## wurtzite aluminum nitride [P6₃mc, No. 186], Al-site vanadium, 1 of 36 replaced
GW (G₀W₀@r2SCAN) results
remark: doubtful
theoretical largest gap near EF: 2.985 eV
expt.: undoped AlN (hexagonal, P63mc): band gap 6.28 eV (0 K)

## PtS2, sheet
TASK results
valence band maximum below the vacuum level: 6.7 eV

## Ga7P3As4 [R3m]
PET-MAD-S 1.6 (machine-learned potential) results
modulus of rigidity (Hill average): 43.79 GPa
VRH-averaged elastic modulus E: 108.5 GPa
elastic stiffness constant C11: 135.5 GPa
elastic stiffness constant C12: 40.43 GPa
elastic stiffness constant C13: 31.46 GPa
elastic stiffness constant C33: 144.8 GPa

## Au13In3 [P-6m2], Cd substituting for In (site 1 of 2), 1 in 6
DFT (PBEsol) results
DOS within ~0.4 eV of EF: 0.290 states/eV per atom